## monoclinic Cd6 S1 Se3 Te2 (C2)
BEEF-vdW results
energy of formation: -0.56 eV/atom

## tetragonal Nb1 Ni1 V2 (P4/mmm)
RPA@PBEsol results
remark: doubtful: it includes the strain energy of another functional's geometry
energy of formation: 0.01 eV/atom

## Ni4GaAl3 (P4/mmm)
TPSS results
remark: doubtful: it includes the strain energy of another functional's geometry
energy of formation: -0.61 eV/atom

## rhombohedral Pb4 S4 Se1 Sn1 (R3m)
r2SCAN results
energy of formation: -0.63 eV/atom